First-principles data

Formula	Space group	Theory	Result
MgMn2(PO4)2	P-1	HSE	free path beyond which half of the heat is carried at 300 K by the Boltzmann equation in HSE06 21.3 nm; share of the heat-carrying phonons' scattering that is by four-phonon collisions at 300 K by the Boltzmann equation in HSE06 9.7 %
SrCuF4	I4/mcm, #140	HSE	free path beyond which half of the heat is carried at 300 K by the Boltzmann equation in HSE06 26.8 nm; share of the heat-carrying phonons' scattering that is by four-phonon collisions at 300 K by the Boltzmann equation in HSE06 12.5 %; share of the lattice thermal conductivity in HSE06 at 300 K that is left in grains of 50 nm 64 %
CaTiV(PO4)3	R3c, #161	HSE	free path beyond which half of the heat is carried at 300 K by the Boltzmann equation in HSE06 26.6 nm; share of the heat-carrying phonons' scattering that is by four-phonon collisions at 300 K by the Boltzmann equation in HSE06 22.8 %
tetragonal PbVO3	-	HSE	free path beyond which half of the heat is carried at 300 K by the Boltzmann equation in HSE06 84.0 nm; share of the heat-carrying phonons' scattering that is by four-phonon collisions at 300 K by the Boltzmann equation in HSE06 9.8 %; share of the lattice thermal conductivity in HSE06 at 300 K that is left in grains of 50 nm 44.6 %
BaGe6N8	Imm2, #44	HSE	free path beyond which half of the heat is carried at 300 K by the Boltzmann equation in HSE06 28.5 nm; mean lattice thermal conductivity with one isotope of each element at 300 K by the Boltzmann equation in HSE06 10.31 W/(m K); share of the heat-carrying phonons' scattering that is by four-phonon collisions at 300 K by the Boltzmann equation in HSE06 7.6 %
SrCrF4	I4/mcm, #140	HSE	free path beyond which half of the heat is carried at 300 K by the Boltzmann equation in HSE06 24.1 nm; share of the heat-carrying phonons' scattering that is by four-phonon collisions at 300 K by the Boltzmann equation in HSE06 11.7 %; rise in the lattice thermal conductivity in HSE06 at 300 K with one isotope of each element 0.12 %
In2VO5	Pna21	HSE	free path beyond which half of the heat is carried at 300 K by the Boltzmann equation in HSE06 43.3 nm; share of the heat-carrying phonons' scattering that is by four-phonon collisions at 300 K by the Boltzmann equation in HSE06 4.2 %
BiInO2	P63/mmc, #194	HSE	free path beyond which half of the heat is carried at 300 K by the Boltzmann equation in HSE06 19.2 nm; share of the heat-carrying phonons' scattering that is by four-phonon collisions at 300 K by the Boltzmann equation in HSE06 8.1 %
monoclinic copper(II) fluoride	P21/c, #14	HSE	free path beyond which half of the heat is carried at 300 K by the Boltzmann equation in HSE06 10.7 nm; share of the heat-carrying phonons' scattering that is by four-phonon collisions at 300 K by the Boltzmann equation in HSE06 15.8 %
SrV4O10	P-1, #2	HSE	free path beyond which half of the heat is carried at 300 K by the Boltzmann equation in HSE06 16.7 nm; share of the heat-carrying phonons' scattering that is by four-phonon collisions at 300 K by the Boltzmann equation in HSE06 7.4 %
CaLa2CoO6	R-3, #148	HSE	free path beyond which half of the heat is carried at 300 K by the Boltzmann equation in HSE06 5.2 nm; share of the heat-carrying phonons' scattering that is by four-phonon collisions at 300 K by the Boltzmann equation in HSE06 12.8 %
Ca2VO3	P-3m1, #164	HSE	free path beyond which half of the heat is carried at 300 K by the Boltzmann equation in HSE06 31.4 nm; share of the heat-carrying phonons' scattering that is by four-phonon collisions at 300 K by the Boltzmann equation in HSE06 6.8 %
Ca2Ru3O8	C2/m, #12	HSE	free path beyond which half of the heat is carried at 300 K by the Boltzmann equation in HSE06 42.6 nm; share of the heat-carrying phonons' scattering that is by four-phonon collisions at 300 K by the Boltzmann equation in HSE06 2.9 %; rise in the lattice thermal conductivity in HSE06 at 300 K with one isotope of each element 1.86 %
ZnCoFe4O8	F-43m	HSE	free path beyond which half of the heat is carried at 300 K by the Boltzmann equation in HSE06 147.8 nm; share of the heat-carrying phonons' scattering that is by four-phonon collisions at 300 K by the Boltzmann equation in HSE06 4.7 %
ScVO3	Pnma, #62	HSE	free path beyond which half of the heat is carried at 300 K by the Boltzmann equation in HSE06 11.7 nm; share of the heat-carrying phonons' scattering that is by four-phonon collisions at 300 K by the Boltzmann equation in HSE06 8.6 %; share of the lattice thermal conductivity in HSE06 at 300 K that is left in grains of 50 nm 73.1 %
B8 aluminum phosphide	-	HSE	free path beyond which half of the heat is carried at 300 K by the Boltzmann equation in HSE06 8.5 nm; share of the heat-carrying phonons' scattering that is by four-phonon collisions at 300 K by the Boltzmann equation in HSE06 7.0 %; rise in the lattice thermal conductivity in HSE06 at 300 K with one isotope of each element 0 %
Hf2InN	P63/mmc	HSE	free path beyond which half of the heat is carried at 300 K by the Boltzmann equation in HSE06 43.6 nm; share of the heat-carrying phonons' scattering that is by four-phonon collisions at 300 K by the Boltzmann equation in HSE06 13.7 %
Gd4O4Se3	Amm2, #38	HSE	free path beyond which half of the heat is carried at 300 K by the Boltzmann equation in HSE06 16.1 nm; share of the heat-carrying phonons' scattering that is by four-phonon collisions at 300 K by the Boltzmann equation in HSE06 5.0 %
Gd2AsO5	P4/n, #85	HSE	free path beyond which half of the heat is carried at 300 K by the Boltzmann equation in HSE06 33.1 nm; share of the heat-carrying phonons' scattering that is by four-phonon collisions at 300 K by the Boltzmann equation in HSE06 4.8 %
KUO3	Pm-3m, #221	HSE	free path beyond which half of the heat is carried at 300 K by the Boltzmann equation in HSE06 9.3 nm; share of the heat-carrying phonons' scattering that is by four-phonon collisions at 300 K by the Boltzmann equation in HSE06 17.7 %
CuV2O6	P-1	HSE	free path beyond which half of the heat is carried at 300 K by the Boltzmann equation in HSE06 4.0 nm; share of the heat-carrying phonons' scattering that is by four-phonon collisions at 300 K by the Boltzmann equation in HSE06 23.6 %
GdCu2O4	C2/c, #15	HSE	free path beyond which half of the heat is carried at 300 K by the Boltzmann equation in HSE06 95.2 nm; share of the heat-carrying phonons' scattering that is by four-phonon collisions at 300 K by the Boltzmann equation in HSE06 2.7 %
ZrMoN2	Pnma, #62	HSE	free path beyond which half of the heat is carried at 300 K by the Boltzmann equation in HSE06 17.3 nm; share of the heat-carrying phonons' scattering that is by four-phonon collisions at 300 K by the Boltzmann equation in HSE06 5.1 %
MgMn5O8	I-4m2	HSE	free path beyond which half of the heat is carried at 300 K by the Boltzmann equation in HSE06 78.7 nm; share of the heat-carrying phonons' scattering that is by four-phonon collisions at 300 K by the Boltzmann equation in HSE06 5.1 %
BaRu2O6	P-31m	HSE	free path beyond which half of the heat is carried at 300 K by the Boltzmann equation in HSE06 17.8 nm; share of the heat-carrying phonons' scattering that is by four-phonon collisions at 300 K by the Boltzmann equation in HSE06 9.0 %
Lu3Os3Ga8Sb	Pm-3m, #221	HSE	free path beyond which half of the heat is carried at 300 K by the Boltzmann equation in HSE06 24.7 nm; share of the heat-carrying phonons' scattering that is by four-phonon collisions at 300 K by the Boltzmann equation in HSE06 6.7 %
FeAs2O6	P-31m	HSE	free path beyond which half of the heat is carried at 300 K by the Boltzmann equation in HSE06 39.1 nm; share of the heat-carrying phonons' scattering that is by four-phonon collisions at 300 K by the Boltzmann equation in HSE06 5.6 %
LuMoO4	C2/c, #15	HSE	free path beyond which half of the heat is carried at 300 K by the Boltzmann equation in HSE06 32.2 nm; share of the heat-carrying phonons' scattering that is by four-phonon collisions at 300 K by the Boltzmann equation in HSE06 5.0 %
ordered Zr0.5Ti0.5F3	Fm-3m, #225	HSE	free path beyond which half of the heat is carried at 300 K by the Boltzmann equation in HSE06 8.1 nm; share of the heat-carrying phonons' scattering that is by four-phonon collisions at 300 K by the Boltzmann equation in HSE06 34.0 %
BiMoO4	Cmcm, #63	HSE	free path beyond which half of the heat is carried at 300 K by the Boltzmann equation in HSE06 2.8 nm; share of the heat-carrying phonons' scattering that is by four-phonon collisions at 300 K by the Boltzmann equation in HSE06 16.8 %
NiV2Te2O10	P-1, #2	HSE	free path beyond which half of the heat is carried at 300 K by the Boltzmann equation in HSE06 8.6 nm; share of the heat-carrying phonons' scattering that is by four-phonon collisions at 300 K by the Boltzmann equation in HSE06 16.7 %
La4Ge3	I-43d, #220	HSE	free path beyond which half of the heat is carried at 300 K by the Boltzmann equation in HSE06 13.5 nm; share of the heat-carrying phonons' scattering that is by four-phonon collisions at 300 K by the Boltzmann equation in HSE06 8.2 %